DFT results

MnP-type NiSi, Va_Si⁰ defect, 32-atom supercell, Si-rich conditions
functional: LDA
remark: doubtful: it includes the strain energy of another functional's geometry
defect formation enthalpy ΔHf: 2.55 eV

Hf₆TiC₇ [No. 166], Cᵢ⁰ defect, supercell size: 42 atoms, reference: pure elements
functional: HSE06
remark: doubtful: it includes the strain energy of another functional's geometry
defect formation enthalpy ΔHf: 2.61 eV

Ca₂FeIr₄Ge₃ [No. 115], Geᵢ⁰ defect, supercell size: 30 atoms, reference: pure elements
functional: MACE-MPA-0 (machine-learned potential)
remark: not the ground state
defect formation enthalpy ΔHf: 1.29 eV

In7AlP8 [Fmm2], neutral O interstitial, 32-atom cell, from the pure elements
functional: MACE-MPA-0+D3(BJ) (machine-learned potential)
defect formation enthalpy ΔHf: -2.35 eV